We ran r2SCAN+rVV10 on strontium zirconium selenide (space group Pnma, orthorhombic) and found that its EFG tensor eigenvalue V_zz for Sr is 1.08 ×10²¹ V/m², its Sr-site field-gradient asymmetry parameter is 0.57, its size of the Sr NMR quadrupolar coupling C_Q is 7.93 MHz, its highest-frequency Sr NQR line is 1.29 MHz, its EFG tensor eigenvalue V_zz for Zr is -3.80 ×10²¹ V/m² and its Zr-site field-gradient asymmetry parameter is 0.45.
When La6BiSb2As3 (space group C2/m, monoclinic) is calculated with r2SCAN+rVV10, the DOS at E_F is 0.069 per eV per atom.